First-principles data

1. MoRe in R-3m, (10-10) surface, 4.8 Å film: DFT-PBEsol theoretical band gap 0.0 eV; vs experiment: bulk MoRe (phase not stated): band gap = 0 eV (a metal, no gap)
2. InAl2N3 in P3m1, Si substituting for Al (site 2 of 4), 1 in 12: r2SCAN+D4 (remark: doubtful) total spin magnetic moment of the cell 0.002 μ_B, maximum local spin moment 0.000 μ_B
3. chalcopyrite ZnSnSb2(110) surface, 4.4 Å thick layer: HSEsol electron affinity (EA) 4.2 eV
4. Ge2STe(010) surface in Cm, no. 8, 13.9 Å thick layer: HSE03 electron affinity (EA) 4.0 eV
5. YTh in P4/mmm, no. 123: DFT-r2SCAN volume per atom 32 Å^3/atom
6. WCr2P3 in P-6m2, (11-20) surface, 4.7 Å film: DFT-PBE (remark: doubtful) density of electronic states g(E) within roughly 0.2 eV on either side of the Fermi level 0.552 states/eV per atom
7. Na4AsBr in I4/mmm, no. 139: DFT-PBE a 6.706 Å, cell length c 7.801 Å
8. Heusler LiAg2Sn(110) surface, 9.3 Å thick layer: DFT-PBE (remark: doubtful: it includes the strain energy of another functional's geometry) surface energy 0.6 J m⁻²
9. cotunnite-type CaH2(010) surface, 7.1 Å thick layer: SCAN ionization potential (IP) 4.6 eV
10. ZrO2 in Ccce, no. 68, +2% biaxial strain in the (110) plane: DFT-PBEsol a 5.030 Å, b lattice parameter 5.174 Å, cell length c 5.280 Å
11. BaSrTiSnO6 in F-43m, no. 216: RPBE (remark: doubtful: it includes the strain energy of another functional's geometry) formation energy from the elements -2.5 eV per atom
12. theta-Al2Cu in I4/mcm, (101) surface, 5.6 Å film: optB88-vdW density of electronic states g(E) within roughly 0.2 eV on either side of the Fermi level 0.339 states/eV per atom
13. CaWO4(001) surface in I41/a, no. 88, 5.8 Å thick layer: DFT-PBEsol theoretical band gap 4.1 eV
14. Si6C5Ge in Cm, no. 8, Ga atom occupying a Si lattice site (Ga_Si) (site 2 of 6), 8.33% Ga doping: GFN1-xTB (tight binding) density of electronic states g(E) within roughly 0.4 eV on either side of the Fermi level 0.065 states/eV per atom
15. Ru3RhAl4 in Im-3m, no. 229, neutral Al vacancy defect (Vac_Al), 32-atom cell, μ_i = μ_i(pure element): DFT-r2SCAN (remark: doubtful) formation enthalpy 4.6 eV
16. Li9PN2 in R-3m, no. 166: PET-OMAD-S+D3(BJ) (machine-learned potential) volume per atom 13 Å^3/atom
17. CoFe, (110)-oriented film, approximately 10 Å thick, with Ti on the outermost Fe sites: DFT-PBE average nearest-neighbor distance 2.428 Å, vertical distance between the top and bottom atoms 8.501 Å, nearest-neighbour distance from a substitution site to the rest of the slab 2.490 Å
18. half-Heusler LiZnN(110) surface, 10.3 Å thick layer: DFT-PBE ionization potential (IP) 3.7 eV
19. Ni3PdSi4 in Pm: DFT (LDA) density of electronic states g(E) within roughly 0.4 eV on either side of the Fermi level 0.282 states/eV per atom
20. InGa2PSbAs in P1: DFT-r2SCAN density ρ 5.214 g/cm^3, average nearest-neighbor distance 2.458 Å, average distance d_avg from As to the 4 nearest atoms 2.528 Å, average distance d_avg from Sb to the 4 nearest atoms 2.674 Å
21. BiSbTe2 in P3m1, no. 156, neutral Sb-on-Te antisite defect (Sb_Te) (site 5 of 6), 36-atom cell, μ_i = μ_i(pure element): DFT-r2SCAN (remark: doubtful: it includes the strain energy of another functional's geometry) formation enthalpy 0.8 eV
22. TaSnSe4 in P2/m, no. 10, 2D slab, 1-layer-thick film: r2SCAN+rVV10 formation energy from the elements -0.6 eV per atom
23. AlN(10-10) surface, 16.1 Å thick layer: PBE+D3(BJ) (remark: doubtful: it includes the strain energy of another functional's geometry) surface energy 2.7 J m⁻²
24. Cu2TeSe(11-20) surface in P-6m2, no. 187, 10.1 Å thick layer: DFT-PBE workfunction 5.0 eV
25. PbCdTe2(11-20) surface in R-3m, no. 166, 11.2 Å thick layer: r2SCAN+rVV10 electron affinity (EA) 4.5 eV
26. WMoS3Te in P3m1, neutral S vacancy (site 6 of 6), 48-atom cell, from the pure elements: PBE+D3(BJ) formation enthalpy 3.5 eV
27. HfZrC2(11-20) surface in P-6m2, no. 187, 10.0 Å thick layer: DFT-PBEsol theoretical band gap 0.0 eV
28. BiTeI in P3m1, no. 156, 2D slab, 1-layer-thick film: revPBE+D3(BJ) formation energy from the elements -0.4 eV per atom
29. InB2N3 in P3m1, no. 156, Ge atom occupying an In lattice site (Ge_In) (site 2 of 2), 1 of 8 replaced: r2SCAN+D3(BJ) energy of substitution -1.7 eV
30. Pb2ZrTiO6 in P4mm, Al substituting for Pb, 1 in 6: DFT-r2SCAN a 5.698 Å, cell length c 4.245 Å, avg. dopant–NN distance (4 neighbors) 1.809 Å, ΔV_atom/V_atom -0.061 %
31. TaNbO5 in Pmn21, (100) surface, 3.8 Å film: DFT (LDA) electron affinity (EA) 4.3 eV
32. MgCdS2(11-20) surface in P3m1, no. 156, 6.0 Å thick layer: PET-OMAD-S (machine-learned potential) surface energy 0.5 J m⁻²